First-principles data

Co at the coincidence interface of Ru(0001) with two sheets of graphene (one solute atom per 0.82 nm², matched at 13:16 surface cells, rotated by 13.9°, graphene strained by -1% and -1%) was studied in RPBE+D4 (remark: the same calculation in r2SCAN missed its lab check; an idealized interface, with no sites tried inside the graphene), where its change in work of separation per solute atom (Rice-Wang model, solute left on the graphene surface, negative for embrittlement) equals 4.58 eV.

Within LAK on r2SCAN geometries, W-substituted beta-Ga2O3 (C2/m, Ga-site fraction 2.5%, dopant concentration 9.5×10²⁰ cm⁻³) (charge-neutral periodic doping, site bonded to 6 oxygen atoms, cell fixed to the undoped r2SCAN lattice, no spin-orbit interaction) (remark: not checked against measurements; dopant states pin the Fermi level, so the carrier count is an estimate) is found to have a Fermi energy measured from the bottom of the conduction band for rigid filling of the undoped host bands with as many electrons of 0.148 eV and a Fermi-level density of states N(E_F) for the same number of electrons in rigid host bands of 4e+20 per eV per cm³.

Within DFT (r2SCAN), an O atom (bonded to 4 In; 3.80 Å from the defect) at interstitial H (charge -1; as H on metal; nearest metals In at 2.0 Å, In at 2.0 Å, In at 2.6 Å, In at 2.8 Å and In at 3.4 Å) in In2O3 in the amorphous state (remark: not checked against measurements; a learned potential made the glass; usually not the lowest form at this charge; without the cell's charged background, about 0.2 eV higher per unit of positive charge; with the core hole its sign may differ) is found to have an O 1s XPS binding energy shift (initial-state approximation) referenced to the mean of all O sites in the defect-free film of 0.19 eV and a defect-induced initial-state shift in the O 1s binding energy of the same atom of 0.14 eV.

SiH2 adsorbed on bare C54-TiSi2(001) (coverage 0.64 per nm², intact) was studied in rev-vdW-DF2 (remark: not checked against measurements; the thin slab distorts; the surface is metastable, as it has a lower form), where its adsorption energy (negative if bound) equals -3.45 eV.

An In atom (in CH3In; bonded to C, and to 3 Ir of the surface) of reacted InMe3 (split into CH3In (on Ir) and 2 × CH3 (on Ir)) on bare Ir(111) (coverage 0.98 per nm²) was studied in r2SCAN on r2SCAN+rVV10 geometries (remark: other products may be lower), where its ground-state partial charge on In from Bader analysis equals 0.94 e, its Bader charge on In in the core-hole state, including the charge of the hole equals 0.99 e and its adsorbate Bader electron gain in the core-hole state (overstates charge transfer) equals 0.95.

Within r2SCAN with a full core hole, an O atom (neighbours Ga at 1.83 Å (which has 4 O), Ga at 1.85 Å (4 O), Zn at 1.99 Å (4 O); 3.11 Å from the defect) at an O vacancy (charge +2; the missing O was bonded to 3 Ga; nearest metals Ga at 2.5 Å, Ga at 2.6 Å, Ga at 2.8 Å, Zn at 3.5 Å and Ga at 3.6 Å) in amorphous oxide with a metal composition of In:Ga:Zn = 1:2:1 (remark: such values missed their lab check; a learned potential made the glass; includes a lasting rearrangement of the glass) is found to have a change in oxygen K-edge X-ray absorption onset energy from that of the same atom without the defect of -0.43 eV and an O K-edge absorption centroid shift relative to the same atom without the defect of -0.23 eV.

oxygen vacancy with incorporated nitrogen near the interface of amorphous SiO2 on amorphous InGaZnO4, model 2 (in the amorphous InGaZnO4, 6.6 Å away from interface 1) was studied in hybrid DFT (HSE06) (remark: one site in one model; a metastable level; the glass itself may hold the carrier; includes a wider rearrangement of the stack; an unsure charge correction; this method missed its lab check), where its ε(+4/+3) − E_VBM, a-InGaZnO4 equals 2.36 eV.

The (N_O–Ge_Y) defect complex in cubic Y2O3 (charge +4, C1 symmetry, local vibrational mode: the 3rd highest of 4 found about its light atoms) was studied in RPBE at r2SCAN's lattice (remark: its lab check passed, but had no case like this), where its harmonic frequency ω equals 649 cm⁻¹.

Rh3Tl2S2 (space group R-3m, No. 166) (r2SCAN-relaxed structure) was studied in LAK + Boltzmann transport with a constant mean free path (remark: the same calculation in r2SCAN missed its lab check), where its ordinary R_H (B ∥ a, B → 0, 295 K) equals 3.49 ×10⁻¹⁰ m³/C, its initial slope dρ_H/dB of the ordinary Hall resistivity at 295 K for B ∥ c (negative if electron-like) equals 7.66 ×10⁻¹⁰ m³/C and its directionally averaged low-field Hall coefficient R_0 at T = 295 K equals 4.88 ×10⁻¹⁰ m³/C.

Within rev-vdW-DF2 on r2SCAN+rVV10 geometries, the reaction Al-O + NH3 → Al-NH2 + H-O of one molecule with one Al-O bond in HfAl2O5 in the amorphous state (reaction at Al in 4-fold O coordination, cleaving a representative 1.79 Å bond to O that is linked to 1 Al and 2 Hf at 120° and 128° to the cleaved bond) (remark: barely checked against measurements; a learned potential made the glass; other bonds change too; probably about 0.2 eV too low, to judge by coupled cluster on molecules; the search is unsure in glasses with a metal; the attacked bond doesn't fully break; a higher saddle may lie on the way) is found to have an energy of the activated complex relative to the free gas and the bare glass of 2.93 eV.

Within HSE06 on r2SCAN geometries, a Ga atom (bonded to 5 O at 1.85 to 2.04 Å) in amorphous oxide with a metal composition of In:Ga:Zn = 1:4:1 (melt-quench model no. 1, without defects) (remark: such values missed their lab check; a learned potential made the glass) is found to have a ⁷¹Ga quadrupolar coupling constant C_Q of -20.5 MHz.

the gas-phase ion-pair formation e⁻ + Ru(C6H6) → Ru⁻ + C6H6⁺ + e⁻ was studied in B2GP-PLYP-D3(BJ)//ωB97X-D3(BJ) (remark: not checked against measurements; an atom's spin-orbit lowering may be too small), where its thermochemical threshold at 0 K equals 10.37 eV.

Within rev-vdW-DF2, MoOF4 (space group P2_1/c, No. 14) (remark: not checked against measurements; has imaginary modes) is found to have an E_f (from solid Mo and O₂ gas and F₂ gas) of -2.52 eV atom⁻¹.

The substitutional-interstitial Al-C pair (Al on the Ru site) in Ru (space group P6_3/mmc, No. 194) (supercell, N_sites = 96) was studied in DFT (r2SCAN), where its Al–C distance in the lowest-energy configuration found equals 3.33 Å.

the aqueous oxidation of the Si-P bond of SiH2(OH)-PH2 (a cluster model of phosphorus-doped silicon) by peracetic acid (stepwise oxidation mechanism, 3 additional explicit waters, etchant concentration 1 mol/L) was studied in ωB97M-V/SMD//B3LYP-D4 (remark: this method missed its lab check; in ωB97M-V/SMD it lies below a neighboring minimum, so is no barrier from that side), where its Gibbs energy of the fifth transition state relative to the separated reactants (Si-P breaks and 2 H transfers, 25 °C) equals -303.9 kJ/mol.

gaseous Mo(allyl)2⁺ (quartet, cation of: bis(allyl)molybdenum) was studied in r2SCAN-D4//ωB97X-D3(BJ), where its ΔE_elec (doublet − quartet) equals 0.27 eV.

Within r2SCAN-D4//ωB97X-D3(BJ), the gas-phase ion-pair formation e⁻ + SnCl2(NMe2) → SnCl(NMe2)⁺ + Cl⁻ + e⁻ (remark: not checked against measurements; a structure keeps a stray imaginary mode) is found to have a thermochemical threshold at 0 K of 6.60 eV.

Within optB88-vdW//rev-vdW-DF2, the Ta(N(CH3)2)2 adsorbate on the Si-terminated TaSi2(10-12) slab (remark: the same calculation in rev-vdW-DF2 missed its lab check) is found to have a reaction energy to form it from solid tantalum and gaseous CH4, NH3 and H2 of 1.41 eV.

ScCl adsorbed on the ScSi (010) face terminated by scandium and silicon (c axis shortest, b axis longest) was studied in rev-vdW-DF2 (remark: the program warned about an electronic state), where its q_Bader(ads) equals -0.11 e, its ΔWF on adsorption, 1.16 nm² per adsorbate equals 0.40 eV and its largest harmonic frequency of the adsorbed species equals 288 cm⁻¹.

the gas-phase dissociative ionization e⁻ + As2 → As⁺ + As + 2 e⁻ (parent molecule: diarsenic) was studied in PBE0-D3(BJ)//ωB97X-D3(BJ) (remark: an atom's spin-orbit lowering may be too small), where its thermochemical threshold at 0 K equals 13.54 eV.

Within r2SCAN+rVV10, the reaction SiH2(NEt2)2 → C8H21N2Si* + H* (by C-H scission; SiH2(NEt2)2 = bis(diethylamino)silane) on clean Mo(110) (1.12 nm² supercell) (remark: not checked against measurements) is found to have a ΔE_rxn (separated reactants → adsorbed products) of -4.19 eV.

Within HSE06 (partly with r2SCAN force constants) + T-matrix and Boltzmann transport, the O_Ge defect in Ge (-2 charge state, O relaxes to an interstitial-like position next to the vacated site, phonon scattering by free carriers not included) (remark: the same calculation in r2SCAN missed its lab check on dopants that give free carriers; rough, as it's largely extrapolated to long waves; rough, as its electronic state depends on the k-points; rough, as an atom is too loosely held to be harmonic; rough, as it relaxed to another structure than r2SCAN's; that move may be an artifact of one k-point) is found to have a phononic thermal conductivity at 300 K with 1 × 10²¹ defects per cubic centimetre of 8.16 W/mK.

The reaction PhSH → SPh* + H* (by S-H scission; PhSH = benzenethiol) on amorphous HfO2 with 6.7 OH/nm² (1.19 nm² supercell) was studied in r2SCAN+rVV10 (remark: this method missed its lab check on barriers; one patch of a glass that a learned potential made), where its activation barrier relative to the adsorbed state equals 0.09 eV and its E_TS − E(separated reactants) equals -0.97 eV.

The Sn_Si defect in Si2N2O (space group Cmc2_1, No. 36) (most stable geometry for each charge state) was studied in hybrid DFT (HSE06) (remark: not checked against measurements), where its relaxation volume of the defect with charge 0 equals 11.3 Å3, its biaxial strain coefficient of the formation energy, (001) plane, tensile strain positive, charge state q = 0 equals -173 meV/% and its strain derivative of the defect formation energy under uniaxial tension along [100], charge state 0 equals -79 meV/%.